- Rh4 Sc5 Zr1(110) surface [P4/mmm], 9.0-Å-thick slab: LDA work function φ 3.5 eV
- Cu1 Pt2(0001) surface [R-3m], 13.2-Å-thick slab: HSE06 electronic DOS in a window of about ±0.2 eV centered on the Fermi energy 0.595 states/eV per atom
- Br6 La1 Na1 Sr1 [P3], Na(i)^{×} defect, 27-atom host supercell: PBEsol (remark: doubtful: the moment doesn't fit the electron count, so bands are partly filled on this k-mesh) theoretical largest energy gap near the Fermi level 3.820 eV, theoretical E_gap (HOMO-LUMO) 0.000 eV
- Mg3 O8 Sn2 Zn1 [Imm2], Sn(i)^{×} defect, 28-atom host supercell: HSE06 theoretical largest energy gap near the Fermi level 1.720 eV, theoretical E_gap (HOMO-LUMO) 1.720 eV